In1 N2 Sc1 (P4/mmm) was studied in PET-OMat-S (machine-learned potential), where its E − E(Amm2 ordering) equals 12.15 meV/atom.
Within DFT (LDA), Ta3CN2 (Cm) (remark: doubtful: it includes the strain energy of another functional's geometry) is found to have an E − E(Amm2 ordering) of 0.175 meV/atom.
Within DFT (PBE), Hf1 O8 Zr3 (C2/c) is found to have an E − E(Amm2 ordering) of -0.075 meV/atom.
Within PET-OMat-S (machine-learned potential), Ba1 O6 Sr1 Zr2 (Fm-3m) is found to have an E − E(Amm2 ordering) of 3.366 meV/atom.
Within PW91, Hf1 O1 S3 Zr1 (Immm) (Imm2 ordered phase, 57% dissimilar pairs) (remark: doubtful: it includes the strain energy of another functional's geometry) is found to have an E − E(Amm2 ordering) of 101.1 meV/atom.
As2 Ga4 N1 P1 (Amm2) (Imm2 ordered phase, 50% dissimilar pairs) was studied in DFT (PBEsol), where its E − E(Amm2 ordering) equals 0.000 meV/atom.
K1 La1 O6 Ti2 (P4/mmm) was studied in B3LYP (remark: doubtful: it includes the strain energy of another functional's geometry), where its E − E(Amm2 ordering) equals 25.63 meV/atom.
Within DFT (r2SCAN), Mo1 O1 S3 W1 (Imma) (remark: doubtful: the cells may differ in a second way, such as a distortion that only some of them made, so their differences needn't come from the stated change) is found to have an E − E(Amm2 ordering) of 61.03 meV/atom.